DFT results

According to r²SCAN+rVV10, SiMe3(NMe2) adsorbed on Si(100)-(2×1), with one NH2 and one H on each dimer, and every NH2 on the same side of the row (undissociated, 0.85 molecules/nm²) has a minimum non-bonding separation of adsorbate N from surface H of 2.51 Å.